1. tetragonal MgLa2Te4 [No. 122], (101)-oriented surface, half a plane of La termination above Te, from the bulk band edges: r2SCAN+rVV10 electron affinity χ 3.1 eV
2. Ba3SrSb2O9 [P-1], K on Ba's site, site 2i at 0.36 0.68 0.6: r2SCAN with HSE06 band edges (remark: further charges may be stable) unpaired electron number in the q = 0 state 1, unpaired electron number in the q = -1 state 0.00
3. monoclinic Ga2Ni4La3 [No. 12], (100)-oriented surface, La termination above Ni: DFT (r2SCAN) workfunction 2.6 eV
4. orthorhombic Pd2Y3Si3 [No. 63], dilute solid solution of selenium: DFT (r2SCAN) (remark: it replaces Si; with a chemical potential of -1.31 eV for the replaced atom) enthalpy of dissolution of the solute from its elemental form -2.48 eV